First-principles data

Task: estimate the PBE+D3(BJ) result for a neutral Bi vacancy (V_Bi) (next to 3 Se and 3 Te) in rhombohedral Bi2Te2Se in R3m (35-atom simulation cell).
Answer: theoretical widest gap near the Fermi level 0.679 eV and theoretical gap between filled and empty levels 0.000 eV
In experiments on undoped Bi2Te2Se (R-3m), the band gap is 0.3 eV.

Q: What does PBE give for C substituting for As in zinc-blende AlAs in F-43m (1 in 16)?
A: The theoretical widest gap near the Fermi level is 1.294 eV and the theoretical gap between filled and empty levels is 0.000 eV.
In experiments on undoped AlAs (cubic, F-43m), the band gap is 2.16 eV (indirect).

Q: What does HSE03 give for substitutional Cd on the Ga site (Cd_Ga) (site 1 of 4) in a sheet of Ga4In2SeS5 (1/12 substitution)?
A: The theoretical widest gap near the Fermi level is 1.443 eV, the theoretical gap between filled and empty levels is 0.763 eV, the net spin moment of the cell is 1 μB and the largest spin moment on one atom is 0.183 μB.

Task: estimate the PBE+D3 result for substitutional Cl on the Se site (Cl_Se) in trigonal Cd2MgSeTe2 in P3m1 (1/4 substitution).
Answer: theoretical widest gap near the Fermi level 0.533 eV and theoretical gap between filled and empty levels 0.000 eV

Q: What does HSE06 give for F substituting for O (site 2 of 4) in HfTi3O8 in P2/m (12.5% F)?
A: The theoretical widest gap near the Fermi level is 2.467 eV, the theoretical gap between filled and empty levels is 0.000 eV, the net spin moment of the cell is 1 μB and the largest spin moment on one atom is 0.647 μB.

Task: estimate the HSE06@PBE result for neutral La on the Y site (La_Y) in rhombohedral Al2YLaO6 in R32 (40-atom simulation cell).
Answer: theoretical widest gap near the Fermi level 6.558 eV and theoretical gap between filled and empty levels 6.558 eV

Q: What does revPBE give for a neutral Si-on-Ge antisite (site 6 of 6) in SnSi5Ge6 in Pm (24-atom cell)?
A: The theoretical widest gap near the Fermi level is 0.360 eV and the theoretical gap between filled and empty levels is 0.360 eV.

Task: estimate the HSE06@PBE result for a neutral S vacancy (V_S) (next to 3 In) in trigonal ordered In0.25Ga0.75Se0.5S0.5 in P3m1 (32-atom simulation cell).
Answer: theoretical widest gap near the Fermi level 1.011 eV and theoretical gap between filled and empty levels 1.011 eV